Simulation summary

Compound & Space group & System & Functional & Density of states within about 0.2 eV of the Fermi energy [states/eV per atom] & Fermi-surface average of v$_F$ [10⁵ m/s] & Near-E$_F$ spin polarization [%] & Largest local spin magnetic moment μ$_{spin}$ [μ_B] \\
\hline
monoclinic PtPdNi$_2$ intermetallic & No. 8 & FM ordering & PBEsol & 1.460 & 2.420 & -69.74 & 0.862 \\